DFT results

1. tetragonal Ag3Ba2Bi4Pd (space group P-4m2, no. 115): r2SCAN+rVV10 absorption of a small sphere in water (400 to 700 nm) 19 μm²/μm³, absorption of a small sphere in water (700 to 1350 nm) 9.8 μm²/μm³
2. orthorhombic SeTe2 (space group Cmcm, no. 63): r2SCAN+rVV10 density 5.61 g/cm³
3. AuInZrS3 (space group Cmcm): HSE06 hybrid DFT theoretical band gap 0.6 eV
4. rhombohedral MnO24P6Ti3 (space group R3, no. 146): r2SCAN+U electrons per atom (filled shells, Mn 3d) 4.7, band centre from the Fermi level (filled shells, Mn 3d) -4.28 eV, electrons per atom (filled shells, Ti 3d) 1.9, band centre from the Fermi level (filled shells, Ti 3d) -3.96 eV, electrons per atom (filled shells, P 3p) 1.0, band centre from the Fermi level (filled shells, P 3p) -5.13 eV
5. monoclinic La4SSe2Zn (space group P2/m, no. 10): r2SCAN+rVV10 quadrupole coupling size (S) 1.53 MHz, highest NQR line (S) 0.840 MHz
6. monoclinic Au2GePd8 (space group C2/m, no. 12): r2SCAN meta-GGA states at the Fermi level per eV per atom of its element (Pd 4d) 0.69, states at the Fermi level per eV per atom of its element (Au 5d) 0.17, states at the Fermi level per eV per atom of its element (Ge 4s) 0.072, states at the Fermi level per eV per atom of its element (Ge 4p) 0.16
7. orthorhombic Ca7Ge3H3Li (space group Pnma, no. 62): r2SCAN meta-GGA field gradient Vzz (Li) -0.25 ×10²¹ V/m², field gradient's asymmetry (Li) 0.65, quadrupole coupling size (Li) 0.242 MHz, highest NQR line (Li) 0.129 MHz
8. hexagonal CuHf3Pt2Zn3 (space group P-62m, no. 189): r2SCAN meta-GGA resistivity times mean free path along worst axis 33.1 ×10⁻¹⁶ Ω m²